Calculated properties

[r²SCAN + T-matrix and Boltzmann transport] 4H-SiC in P63mc, Hf on C's site, 4H polytype, hexagonal (h) C site, charge +2, Hf relaxed off the site, like an interstitial beside a vacancy, no free-carrier scattering, 1e20 defects/cm³, averaged over directions (remark: this method missed its lab check on dopants that give free carriers; the defect's scattering is probably a little low): lattice thermal conductivity at 200 K = 136 W/(m K), lattice thermal conductivity at 400 K = 75.9 W/(m K), lattice thermal conductivity at 600 K = 57.7 W/(m K)
[PBEsol (partly with r²SCAN force constants) + T-matrix and Boltzmann transport] monoclinic Ga2O3, Al_Ga center, neutral defect on the tetrahedral Ga site, concentration 1 × 10²⁰ cm⁻³, directionally averaged (remark: the same calculation in r2SCAN missed its lab check): lattice thermal conductivity at 200 K = 26.7 W/(m K), lattice thermal conductivity at 400 K = 11.8 W/(m K), lattice thermal conductivity at 600 K = 7.67 W/(m K)